optB88-vdW//rev-vdW-DF2 gives the reaction MoO(CH3)Cl3* + H* → MoOCl3* + CH4* on the Mo(321) surface (remark: the same calculation in rev-vdW-DF2 missed its lab check; only an estimate, as no saddle converged; further bonds break past the saddle) an activation energy relative to the separately adsorbed reactants of 0.88 eV.
r2SCAN+rVV10//rev-vdW-DF2 gives the reaction CH3C(C)C(CH2)CH3* + O* → CH3C(CH2)C(C)CH2* + OH* on Ru(10-15) (remark: the same calculation in rev-vdW-DF2 missed its lab check) an activation energy relative to the separately adsorbed reactants of 1.48 eV.
optB88-vdW//rev-vdW-DF2 predicts that the reaction hfac* + HCOOH* → Hhfac* + HCOO* on Rh(211) (Hhfac: hexafluoroacetylacetone (enol), hfac: hexafluoroacetylacetonate) (remark: the same calculation in rev-vdW-DF2 missed its lab check) has an activation energy relative to the separately adsorbed reactants of 0.04 eV.
optB88-vdW//rev-vdW-DF2 gives the reaction CH2CHCHCH2* + O* → CH2CHCCH2* + OH* on the Ir(111) surface (remark: the same calculation in rev-vdW-DF2 missed its lab check; a lower path, on which other bonds change too, may exist) an activation energy relative to the separately adsorbed reactants of 1.65 eV.